We ran Boltzmann equation in PET-MAD, on a structure that the potential relaxed and DFT didn't on LiY$_{3}$MgAs$_{4}$ [R3m, No. 160] (temperature: 300) and found that its mean lattice thermal conductivity at 300 K by the Boltzmann equation in a learned potential is 8.31 W/(m K), its lattice thermal conductivity in its best direction at 300 K by the Boltzmann equation in a learned potential is 9.18 W/(m K), its lattice thermal conductivity in its worst direction at 300 K by the Boltzmann equation in a learned potential is 6.58 W/(m K), its ratio of the best direction's lattice thermal conductivity to the worst's at 300 K by the Boltzmann equation in a learned potential is 1.40, its mean lattice thermal conductivity with one isotope of each element at 300 K by the Boltzmann equation in a learned potential is 8.34 W/(m K) and its mean width of the phonons, as a share of their frequency, at 300 K by the Boltzmann equation in a learned potential is 0.76 %.